compound	symmetry	theory	remark	result
AgCrTiS4	I212121, no. 24	DFT-r2SCAN	-	field gradient Vzz (Ag) -1.86 ×10²¹ V/m²; field gradient's asymmetry (Ag) 0.47; field gradient Vzz (Cr) -0.95 ×10²¹ V/m²; field gradient's asymmetry (Cr) 0.28; quadrupole coupling size (Cr) 3.46 MHz; highest NQR line (Cr) 1.75 MHz
α-Ca3Al2N4	-	DFT-r2SCAN	-	gap slope with pressure 57.0 meV/GPa; computed gap slope with log volume -6.38 eV; computed least direct gap slope with log volume -5.71 eV; hydrostatic bulk modulus 112 GPa
Hf2IrGa	P21/m, no. 11	DFT-r2SCAN	-	unscreened plasma energy of free electrons 2.46 eV; least unscreened plasma energy over polarisations 1.92 eV; lowest plasmon 15.81 eV; sunlight absorbed by an opaque piece 47 %; daylight through a 10 nm film 24 %; width of hyperbolic range 0.00 eV
Y10Ge3Se7	C2/m	DFT-r2SCAN	-	formation energy -1.8 eV per atom
SrPtAu11	C2/m	DFT-r2SCAN	-	formation energy -0.2 eV per atom
La4CoAg3	P4/mmm	DFT-r2SCAN	-	log moment slope with log volume 0.62; hydrostatic bulk modulus 53.7 GPa
C14H16N2O2S4	P21/c	r²SCAN+rVV10 shifted to the HSE06 gap	-	refractive index at 589 nm (at 46° from c) 1.85; refractive index at 589 nm (along b) 2.07; refractive index at 589 nm (at 38° from a) 2.42
barium iridium trioxide (BaIrO3)	P63mc, no. 186	DFT-r2SCAN	-	plasma frequency 2.74 eV; rms Fermi velocity 3.00 ×10⁵ m/s; resistivity times mean free path 26.3 ×10⁻¹⁶ Ω m²; lowest plasma frequency 0.81 eV; highest plasma frequency 4.61 eV; resistivity times mean free path along best axis 10.7 ×10⁻¹⁶ Ω m²
Na4Sc3VSe8	R-3m, no. 166	DFT-r2SCAN	-	quadrupole coupling size (V) 8.84 MHz; highest NQR line (V) 1.88 MHz
Ra2CeO4	Pbam, no. 55	DFT-r2SCAN	-	energy above hull 23 meV/atom; cohesive energy 5.72 eV/atom; density 7.89 g/cm³; formation energy with spin-orbit coupling -3.114 eV/atom
YPt3Si	P4mm, no. 99	DFT-r2SCAN	-	shear modulus 73.4 GPa; Young's modulus 193 GPa; Poisson ratio 0.32; density 13.2 g/cm³; hydrostatic bulk modulus 174 GPa; universal anisotropy index 0.13
Pd4Au5	Immm, no. 71	DFT-r2SCAN	-	mean Bader charge (Pd) 0.06 e; mean Bader charge (Au) -0.05 e
Nb4W4Mo3	C2/m, no. 12	DFT-r2SCAN	metallic, and in good metals electrons carry most of the heat	bulk over shear modulus 2.49; longitudinal sound speed 5.50 km/s; transverse sound speed 2.82 km/s; mean sound speed 3.15 km/s; Debye temperature 369 K; minimum lattice thermal conductivity 0.96 W/(m K)
ZrVO2Cl2	Pmm2, no. 25	r²SCAN+U+rVV10	-	volume 18 Å³ per atom
Mg4IrZn2	R-3m	DFT-r2SCAN	-	mean Bader basin volume (Mg) 6.8 Å³; mean Bader basin volume (Ir) 34.2 Å³; mean Bader basin volume (Zn) 31.6 Å³
C18H16N2	P-1, no. 2	r²SCAN+rVV10	-	mean Bader basin volume (C) 9.9 Å³; mean Bader basin volume (H) 6.5 Å³; mean Bader basin volume (N) 15.6 Å³
Ti3Sb2(PO4)6	R3	DFT-r2SCAN	-	gap slope with pressure 36.0 meV/GPa; computed gap slope with log volume -1.78 eV; computed least direct gap slope with log volume -1.46 eV; hydrostatic bulk modulus 49.3 GPa
Y3MgAgAu2In2	Amm2, no. 38	DFT-r2SCAN	-	field gradient Vzz (In) -7.35 ×10²¹ V/m²; field gradient's asymmetry (In) 0.20; quadrupole coupling size (In) 137 MHz; highest NQR line (In) 22.8 MHz
La5N4F	Immm, no. 71	DFT-r2SCAN	-	nearest neighbours (La–N) 2.46 Å; nearest neighbours (La–F) 2.64 Å
RaMn(CO3)F2	P63/m, no. 176	r²SCAN+U	-	electrons per atom (filled shells, Mn 3d) 5.2; band centre from the valence band top (filled shells, Mn 3d) -2.22 eV; electrons per atom (filled shells, C 2p) 1.4; band centre from the valence band top (filled shells, C 2p) -7.03 eV; electrons per atom (filled shells, O 2p) 4.9; band centre from the valence band top (filled shells, O 2p) -4.39 eV
Ba3Ti2O7	Fmm2, no. 42	DFT-r2SCAN	-	mean Bader basin volume (Ba) 22.3 Å³; mean Bader basin volume (Ti) 7.0 Å³; mean Bader basin volume (O) 13.1 Å³
Ca2RhPd	P4/mmm	DFT-r2SCAN	-	interband ε2 (3 eV) 4.9; interband ε2 (5 eV) 4.5
Na3Y3NpS8	R-3m	DFT-r2SCAN	-	mean Bader charge (Na) 0.87 e; mean Bader charge (Y) 2.04 e; mean Bader charge (Np) 2.03 e; mean Bader charge (S) -1.34 e
Ca3TaAs3O	Pnma	DFT-r2SCAN	-	nearest neighbours (Ta–O) 1.88 Å; nearest neighbours (Ca–O) 2.38 Å; nearest neighbours (Ta–As) 2.42 Å
La4Ga2Sn5	P2/m, no. 10	DFT-r2SCAN	-	states at Fermi level with spin-orbit coupling 0.30 per eV per atom
BaPtF	R-3m, no. 166	DFT-r2SCAN	-	formation energy -2.5 eV per atom
Sc3Mg2Ni2	Cmmm, no. 65	DFT-r2SCAN	-	nearest neighbours (Ni–Ni) 2.35 Å; nearest neighbours (Sc–Ni) 2.63 Å; nearest neighbours (Mg–Ni) 2.77 Å; nearest neighbours (Sc–Mg) 3.16 Å
Ru2MnGe	P4/mmm, no. 123	DFT-r2SCAN	-	reflectance (450 nm) 50 %; reflectance (550 nm) 50 %; reflectance (633 nm) 51 %; reflectance (650 nm) 52 %
ordered Cd0.2Zn0.8Se	R3m, no. 160	r²SCAN with spin–orbit coupling	-	valence spin splitting 0.00 meV; conduction spin splitting 0.00 meV
BaAgMnSe3	P21/m	DFT-r2SCAN	-	electrons per atom (filled shells, Ag 4d) 9.8; band centre from the Fermi level (filled shells, Ag 4d) -4.04 eV; electrons per atom (filled shells, Ba 5p) 6.0; band centre from the Fermi level (filled shells, Ba 5p) -13.05 eV; electrons per atom (filled shells, Mn 3d) 5.3; band centre from the Fermi level (filled shells, Mn 3d) -3.30 eV
BaAg6Sn4	P-6m2	DFT-r2SCAN	-	colour CIELAB (L*) 82; colour CIELAB (a*) 3; colour CIELAB (b*) 5; colour CIELAB (C*) 6
NiAs-type titanium monoarsenide	-	DFT-r2SCAN	-	absorption of a small sphere in water (400 to 700 nm) 14 μm²/μm³; absorption of a small sphere in water (700 to 1350 nm) 6.7 μm²/μm³